Crystal, Symmetry, Method, Energy of formation [eV/atom]
MgNbOsAl, F-43m, PBEsol, -0.30